We ran rVV10 on a nanosheet of LuTlPI (remark: doubtful) and found that its conduction band minimum below the vacuum level is 3.27 eV.
We ran HSEsol on a sheet of Bi2SeTe2 (remark: doubtful) and found that its conduction band minimum below the vacuum level is 4.86 eV.